ωB97X-D3(BJ) predicts that the transition state of the gas-phase ligand exchange Sb(N(CH3)2)3 + Si2H6 → SbH(N(CH3)2)2 + CH3N(CH3)SiH2SiH3 (singlet path) has a Sb-N distance (breaking bond) of 2.16 Å, a Sb-N Mayer bond order (breaking bond) of 0.59, a Si-H distance (breaking bond) of 1.61 Å, a Si-H Mayer bond order (breaking bond) of 0.62, a Sb-H distance (forming bond) of 2.23 Å and a Sb-H Mayer bond order (forming bond) of 0.24.